Calculated properties

compound	case	theory	remark	bond distance R(Mo–O) [Å]	shortest Mo–Mo bond length [Å]	maximum bond distance r_max(Mo–Mo) [Å]	surface–adsorbate Mo–Cl bond length [Å]
Mo(110)-(2×1) with 0.5 ML of O in threefold hollow sites	surface Mo atom (bonded to O and 10 Mo, and to Cl of the adsorbate; 1.1 Å below the adsorbate-free surface's top heavy atom) beside reacted HCl (split into Cl (on Mo) and H (on Mo)), coverage 0.89 per nm²	r2SCAN+rVV10	other products may be lower	2.07	2.61	3.21	2.61